With DFT-r2SCAN, we obtain for thallium hexafluorogermanate (R-3m) a density of 6.57 g/cm^3, an energy relative to competing phases of -53 meV atom⁻¹ and a cohesive energy of 3.94 eV per atom.

Calculations on KF·4H2O (P21/c) with r²SCAN+rVV10 yield a density of 1.51 g/cm^3, an energy relative to competing phases of 0 meV atom⁻¹ and a cohesive energy of 3.62 eV per atom. As measured, it has a density of 1.455 g/cm³ (291 K).

With DFT-r2SCAN, we obtain for ThMo6Se8 (thorium molybdenum selenide) (R-3) a density of 7.66 g/cm^3, an energy relative to competing phases of -2 meV atom⁻¹ and a cohesive energy of 4.85 eV per atom.

Calculations on TaVO5 (Cmcm) with DFT-r2SCAN yield a density of 4.44 g/cm^3, an energy relative to competing phases of -38 meV atom⁻¹ and a cohesive energy of 6.67 eV per atom.

Calculations on Mn13Ge2I24 (P1) with r²SCAN+U+rVV10 yield a density of 4.95 g/cm^3 and an energy relative to competing phases of 48 meV atom⁻¹.

Calculations on ThVN3 (Pm-3m) with DFT-r2SCAN yield a density of 9.48 g/cm^3, an energy relative to competing phases of 107 meV atom⁻¹, a cohesive energy of 6.38 eV per atom and a density of states at the Fermi level of 0.16 per eV per atom.

Calculations on BiSbO2S (P21/c) with r²SCAN+D4 yield a density of 6.74 g/cm^3 and an energy relative to competing phases of 30 meV atom⁻¹.

With DFT-r2SCAN, we obtain for Ni5Fe4S4 (nickel iron sulfide) (I4/m) a density of 6.17 g/cm^3, an energy relative to competing phases of 127 meV atom⁻¹, a cohesive energy of 4.39 eV per atom and a density of states at the Fermi level of 0.44 per eV per atom.

With r²SCAN+rVV10, we obtain for Bi12HfO20 (bismuth hafnium oxide) (I23) a density of 9.46 g/cm^3, an energy relative to competing phases of 26 meV atom⁻¹ and a cohesive energy of 4.40 eV per atom.

Calculations on LiGaSi2O6 clinopyroxene (C2/c) with DFT-r2SCAN yield a density of 3.74 g/cm^3 and a cohesive energy of 5.79 eV per atom.

Calculations on MgZnAl4O8 (magnesium zinc aluminum oxide) (R-3m) with DFT-r2SCAN yield a density of 4.10 g/cm^3, an energy relative to competing phases of 0 meV atom⁻¹ and a cohesive energy of 5.95 eV per atom.

Calculations on Sr3As2O6 (R3c) with DFT-r2SCAN yield a density of 4.70 g/cm^3 and a cohesive energy of 4.90 eV per atom.

With r²SCAN+rVV10, we obtain for the Ba-La-Zn compound Ba2La2Zn13 (R-3m) a density of 6.68 g/cm^3, an energy relative to competing phases of 63 meV atom⁻¹, a cohesive energy of 2.29 eV per atom and a density of states at the Fermi level of 0.32 per eV per atom.

With DFT-r2SCAN, we obtain for rutile-type iron dioxide a density of 4.94 g/cm^3, an energy relative to competing phases of -11 meV atom⁻¹ and a cohesive energy of 4.87 eV per atom.

Calculations on ordered SnSe0.5S0.5 (Pmc21) with r²SCAN+rVV10 yield a density of 5.58 g/cm^3, an energy relative to competing phases of 5 meV atom⁻¹ and a cohesive energy of 3.67 eV per atom.

Calculations on La3MnSi5 (lanthanum manganese silicide) (P-62m) with DFT-r2SCAN yield a density of 5.16 g/cm^3, an energy relative to competing phases of 14 meV atom⁻¹, a cohesive energy of 4.97 eV per atom and a density of states at the Fermi level of 0.40 per eV per atom.

With DFT-r2SCAN, we obtain for the Cr-Co-Pd compound CrCo2Pd4 (C2/m) a density of 10.09 g/cm^3, an energy relative to competing phases of 90 meV atom⁻¹, a cohesive energy of 4.20 eV per atom and a density of states at the Fermi level of 0.79 per eV per atom.

With r²SCAN+rVV10, we obtain for MgInSi2Te6 (R3) a density of 5.23 g/cm^3, an energy relative to competing phases of 49 meV atom⁻¹, a cohesive energy of 3.25 eV per atom and a density of states at the Fermi level of 0.85 per eV per atom.

Calculations on NiIrSi2 (nickel iridium silicide) (Pmn21) with DFT-r2SCAN yield a density of 9.63 g/cm^3, an energy relative to competing phases of 0 meV atom⁻¹, a cohesive energy of 5.92 eV per atom and a density of states at the Fermi level of 0.15 per eV per atom.

With DFT-r2SCAN, we obtain for TiO2 (Cmcm) a density of 3.72 g/cm^3 and a cohesive energy of 6.77 eV per atom. Experimentally, TiO2 (phase not stated) has a cohesive energy of 1913 kJ/mol, or 6.609 eV per atom (enthalpy of atomisation at 298.15 K). Experimentally, TiO2 (tetragonal) has a density of 4.26 g/cm³ (colourless tetragonal form).

Calculations on Sc4Mg23 (F-43m) with DFT-r2SCAN yield a density of 1.96 g/cm^3, an energy relative to competing phases of 32 meV atom⁻¹ and a density of states at the Fermi level of 0.50 per eV per atom.

With DFT-r2SCAN, we obtain for Ta3C2As2 (R-3m) a density of 11.82 g/cm^3, an energy relative to competing phases of 221 meV atom⁻¹, a cohesive energy of 6.77 eV per atom and a density of states at the Fermi level of 0.51 per eV per atom.

Calculations on AlSi23C23N (P3m1) with DFT-r2SCAN yield a density of 3.22 g/cm^3, an energy relative to competing phases of 30 meV atom⁻¹ and a cohesive energy of 6.38 eV per atom.

With DFT-r2SCAN, we obtain for CaYZrSb3 (calcium yttrium zirconium antimonide) (Imm2) a density of 5.65 g/cm^3, an energy relative to competing phases of 38 meV atom⁻¹, a cohesive energy of 4.35 eV per atom and a density of states at the Fermi level of 0.14 per eV per atom.